Simulation summary

At the level of a mean-field microkinetic model on r2SCAN+rVV10//rev-vdW-DF2 (worse than guessing on published processes), thermal ALD of W on W(110) from WCl5, then NH3 (doses: 10 Pa for 2 s then 100 Pa for 10 s, with 5 s purges) (remark: this model missed its lab check; saturation is unsure, as dense layers rebuild the surface; no growth of W; that may be false, as this functional puts deposition too far uphill) shows a net W gain per ALD cycle at a substrate temperature of 100 °C of 0.00 atoms/nm², a net W gain per ALD cycle at a substrate temperature of 300 °C of 0.00 atoms/nm² and a net W gain per ALD cycle at a substrate temperature of 400 °C of 0.00 atoms/nm².